GAM predicts that AgRb2Cl [Cmcm, #63] has a formation energy from the elements of -0.91 eV per atom. GGA-PBEsol predicts that TiZnF6 [R-3, #148] has a formation energy from the elements of -3.01 eV per atom. SevenNet-0 (machine-learned potential) gives ZnSbSe2I [C2/m, #12] (remark: doubtful: it relaxed to a cell whose proportions differ from the given one's by over 8%) a formation energy from the elements of -0.43 eV per atom. GGA-PBEsol gives Sn2NiPd4Co [Amm2, #38] a formation energy from the elements of -0.31 eV per atom. r²SCAN predicts that CuNiSn [P-62m] has a formation energy from the elements of 0.10 eV per atom. PET-MAD-S 1.6 (machine-learned potential) predicts that ZnSn2PbS4 [P4mm, #99] has a formation energy from the elements of -0.49 eV per atom. SevenNet-l3i5 (machine-learned potential) gives Zr5C4O [R-3m] a formation energy from the elements of -1.24 eV per atom. LDA gives Cd2InFe3 [P4/mmm, #123] a formation energy from the elements of 0.36 eV per atom. GGA-PBEsol gives CoUSb [F-43m, #216] a formation energy from the elements of -0.23 eV per atom. PET-OMAD-S (machine-learned potential) gives Ti3SSe3Te2 [P3m1] (remark: doubtful: it includes the strain energy of another functional's geometry) a formation energy from the elements of -1.04 eV per atom. r²SCAN gives Ga3Pd2RhLa3 [P-62m, #189] a formation energy from the elements of -0.88 eV per atom. r²SCAN+SOC predicts that ordered Ba2.5Sr1.5CaZn [I4mm, #107] (I4mm ordering, 53% unlike pairs) (remark: doubtful: it includes the strain energy of another functional's geometry) has a formation energy from the elements of -0.04 eV per atom. PET-OMat-S (machine-learned potential) predicts that Cd3S2Se [R3m, #160] has a formation energy from the elements of -0.63 eV per atom. SevenNet-l3i5 (machine-learned potential) predicts that TaNbSbO7F [Amm2] has a formation energy from the elements of -2.32 eV per atom. MACE-MPA-0 (machine-learned potential) predicts that Cd2Ni3Cu3 [Pmmm, #47] has a formation energy from the elements of 0.09 eV per atom. PET-MAD-S 1.6+D3(BJ) (machine-learned potential) gives AlCd2AgS4 [I-42m, #121] a formation energy from the elements of -0.92 eV per atom.